Calculated properties

HSE gives Zr4TiZn in #123 an energy of formation of -0.02 eV/atom.
r²SCAN predicts that L12 Pd3Au in Pm-3m has an energy of formation of -0.06 eV/atom.
MS0 predicts that Sr3La3P3TeSe2 in #8 has an energy of formation of -1.84 eV/atom.
r2SCAN+D3(BJ) gives Ta2ZnC in #166 an energy of formation of -0.43 eV/atom.
AM05 gives Mg4Sn3GeSb8 in #1 (remark: doubtful: it includes the strain energy of another functional's geometry) an energy of formation of -0.07 eV/atom.
GGA-PBEsol gives Hf8CuRuRh2 in I4/mmm an energy of formation of -0.45 eV/atom.
r²SCAN predicts that K3LuBr6 in #12 has an energy of formation of -2.15 eV/atom.
PBEsol+D3(BJ) gives Cs2LaBiS4 in #10 an energy of formation of -1.50 eV/atom.
MACE-MPA-0 (machine-learned potential) predicts that TiTaNbAl9 in #42 has an energy of formation of -0.40 eV/atom.
DFT-LDA gives HfZrS3Se in Pm an energy of formation of -1.71 eV/atom.
r²SCAN gives Rh4TiAl5 in P4/mmm an energy of formation of -1.02 eV/atom.
BLYP gives LiAlO2 in I-42d (remark: doubtful: it includes the strain energy of another functional's geometry) an energy of formation of -2.98 eV/atom. In experiments on LiAlO2 (phase not stated), the formation enthalpy is -284.5 kcal/mol.
GGA-PBEsol predicts that TaVIr2O8 in #71 has an energy of formation of -1.75 eV/atom.
PET-OMat-S+D3(BJ) (machine-learned potential) gives SnGe2Si3N8 in R-3m an energy of formation of -0.57 eV/atom.
rVV10 gives SrGaSi in #47 (remark: doubtful: it includes the strain energy of another functional's geometry) an energy of formation of -0.44 eV/atom.
AM05 predicts that LaAgPt2Tl2 in #66 has an energy of formation of -0.22 eV/atom.